HSE06 predicts that Lu2YAlO6 (R-3) has a calculated VBM–CBM gap of 5.63 eV. WC gives Ti2PdNi3Al2 (P-4m2) a V/N of 13.0 Å3/atom. PET-OMat-S (machine-learned potential) predicts that AuGa5Te8 (P-42m, tetragonal) has a wavenumber of the lowest-lying optical phonon at the Brillouin zone centre (negative if imaginary) of 24.77 cm^-1, a mean κ_lat (T = 300 K) of 0.810 W/(m K), a lattice thermal conductivity κ⊥ (normal to c) at 300 K of 1.046 W/(m K), a lattice contribution to the c-axis thermal conductivity at 300 K of 0.338 W/(m K) and an average κL at 300 K (isotopically pure) of 0.817 W/(m K). sX-LDA predicts that In3Sc2Au2Zn (P-4m2) has a calculated VBM–CBM gap of 0.00 eV. In the lab, unstrained LaNbO4 (C2/c) shows a refractive index of 2.105 (at 589 nm, middle principal value). HSE06+BSE predicts that fergusonite LaNbO4 (C2/c) (+2.4% biaxial strain in the (001) plane) (remark: doubtful) has an Eb (lowest direct exciton) of 0.870 eV, an energy of the first bright exciton of 5.085 eV and a RI at 589 nm (incl. excitons) of 2.164. r2SCAN predicts that PtNiCuAl3 (P3m1) (+1.2% uniaxial strain along [1-100]) has a λep of 0.318 and a mean free path of electrons at 300 K of 16.30 nm. PBEsol gives F6In2MnZn (Fm-3m, cubic) (under biaxial strain of -2% in the (110) plane) a V/N of 14.1 Å3/atom. SevenNet-0 (machine-learned potential) gives CrTa7 (Cmmm, orthorhombic) (remark: without LO-TO splitting) a highest phonon wavenumber at q = 0 (without LO–TO splitting) of 141 cm^-1. HSE12s gives Au2SnSb (R-3m) (+1.5% biaxial strain in the (11-20) plane) a V/N of 23.3 Å3/atom. r2SCAN gives rock-salt magnesium telluride a maximum zone-centre phonon frequency ω_max of the modelled cell of 168.2 cm^-1. vdW-DF-cx gives IrRbS2 (R-3m, rhombohedral) a V/N of 20.7 Å3/atom. r2SCAN predicts that BrCl5Sr3 (Amm2, orthorhombic) has a V/N of 27.3 Å3/atom. HSE06 gives Al3GaO12Sc4 (P-1, triclinic) (remark: without LO-TO splitting) a highest phonon wavenumber at q = 0 (without LO–TO splitting) of 727 cm^-1. PBEsol gives Mg2O4Pb (Fd-3m, cubic) a polycrystalline shear modulus in the Voigt-Reuss-Hill approximation of 50.40 GPa, a Hill-averaged Young's modulus of 134.4 GPa, an elastic tensor component C11 of 166.3 GPa, an elastic tensor component C12 of 118.8 GPa and an elastic tensor component C44 of 82.99 GPa. HSE06 predicts that disilicon trioxide (P2_1/c, monoclinic) has a calculated VBM–CBM gap of 1.75 eV. HSE06 gives ordered Sc0.5Ga0.5N (Pmc2_1, orthorhombic) a calculated VBM–CBM gap of 3.69 eV. LDA gives Y2Si3Al3 (Pmmm) a V/N of 17.5 Å3/atom. In the lab, AgAlO2 (β, cristobalite type) shows a band gap of 2.83 eV. DD-r²SCANH predicts that silver aluminium oxide (I-42d, tetragonal) has a calculated VBM–CBM gap of 3.10 eV. r²SCAN+rVV10 predicts that Mn2S6Sn (P-3m1, trigonal) (remark: without LO-TO splitting) has a highest phonon wavenumber at q = 0 (without LO–TO splitting) of 389 cm^-1. PET-OMAD-S (machine-learned potential) gives ordered Hf0.25Zr0.75Al (Cm, monoclinic) a V/N of 19.0 Å3/atom. r²SCAN+rVV10 predicts that O7Sb2Te2 (C2/m, monoclinic) has an E_f of -1.19 eV/atom. r2SCAN predicts that Zn3CdO2S2 (C2) has a V/N of 16.3 Å3/atom. PBEsol predicts that ordered Ga0.625Al0.375As (R3m, rhombohedral) has a V/N of 22.7 Å3/atom. r²SCAN0 predicts that ordered In0.25Ga0.75P (Amm2, orthorhombic) (in the unit cell of InGa3As4) has a calculated smallest direct gap of 2.179 eV. optB86b-vdW gives Ag2GaGeSr (Imm2, orthorhombic) (remark: doubtful: it includes the strain energy of another functional's geometry) an E_f of -0.34 eV/atom. r2SCAN gives In2AsN (P4/mmm) (at 8 GPa) a wavenumber of the lowest-lying optical phonon at the Brillouin zone centre (negative if imaginary) of -154.0 cm^-1. GFN1-xTB (tight binding) predicts that CSi3 (P-6m2, hexagonal) (+2.25% biaxial strain parallel to (0001), zero out-of-plane strain) has a density of electronic states g(E) within roughly 0.2 eV on either side of the Fermi level of 0.057 states/eV per atom, a strain energy of 12.13 meV/atom and an average of the two in-plane principal stresses (tension taken as positive) of 5.173 GPa. SevenNet-l3i5 (machine-learned potential) gives GaOPZn (Pca2_1, orthorhombic) a wavenumber of the lowest-lying optical phonon at the Brillouin zone centre (negative if imaginary) of 73.45 cm^-1. PBEsol+SOC gives Fe4RuTa (F-43m, cubic) a density of electronic states g(E) within roughly 0.2 eV on either side of the Fermi level of 1.313 states/eV per atom, a largest atomic spin magnetic moment of 1.832 μB and a maximum absolute m_orb over all atomic sites of 0.099 μB. PBEsol predicts that Ir3Ti4V (I4/mmm, tetragonal) has a density of electronic states g(E) within roughly 0.2 eV on either side of the Fermi level of 0.492 states/eV per atom, a polycrystalline shear modulus in the Voigt-Reuss-Hill approximation of 87.78 GPa, a Hill-averaged Young's modulus of 233.4 GPa, an elastic tensor component C11 of 350.1 GPa, an elastic tensor component C12 of 168.5 GPa and an elastic tensor component C13 of 159.4 GPa. PET-MAD-S 1.6 (machine-learned potential) predicts that In2Al2AsBi3 (R3m) has a bulk modulus B0 of 44 GPa. PBEsol predicts that RuTaW (Amm2, orthorhombic) has a bulk resistivity at room temperature of 56.3 μΩ cm.